## α-cristobalite SiO2(101) with 4.9 single silanols per nm², band of the O-H stretch of hydrogen-bonded OH bonded to Si (one mode per cell) at the reacting site after the step O-HfCl3* + MeNH2 → O-HfCl2(NHMe)* + HCl (earlier: HfCl4 binds at O-H and loses Cl as HCl), 1.6 nm² cell
r²SCAN+rVV10 results
remark: the product may have lower forms
mean bond distance of the stretching bonds: 0.995 Å
Cartesian harmonic force constant k coupling the two atoms along their bond: 34.1 eV/Å²
H···N H-bond distance: 1.82 Å

## NH2/NH-terminated β-Si3N4(10-10) (4.5 NH2 nm⁻², 4.5 NH nm⁻²), band of the Hf-Cl stretch of Cl bonded to Hf (the lower in wavenumber of 2 such; one mode per cell) at the reacting site after the step N-H* + HfCl4 → N-HfCl3* + HCl, in-plane cell area of 1.3 nm²
rev-vdW-DF2 results
remark: the product may have lower forms
mean bond distance of the stretching bonds: 2.450 Å

## hydroxylated α-Al2O3(0001), with 15.3 bridging OH per nm², band of the antisymmetric C-H stretch of CH2 bonded to C and Si (mixed with the antisymmetric C-H stretch of CH3 bonded to C; one mode per cell) at the reacting site after the step O-H* + Si(nPr)Cl3 → O-Si(nPr)Cl2* + HCl, 1.4 nm² cell
r²SCAN+rVV10 results
remark: the product may have lower forms
mean bond distance of the stretching bonds: 1.095 Å
Cartesian harmonic force constant k coupling the two atoms along their bond: 29.5 eV/Å²
band composition (share of the assigned motion): 61 %

## bare Ru(0001), band of the W-C stretch of C bonded to O, Ru and W (mixed with the skeletal bend at C bonded to O and W; skeletal bend at W bonded to four C and four Ru; 2 modes per cell) at the reacting site after the step W(CO)5* → W(CO)4* + CO* (earlier: W(CO)6 dissociates at its bond to CO), 1.0 nm² cell
rev-vdW-DF2 results
remark: the product may have lower forms
mean bond distance of the stretching bonds: 2.013 Å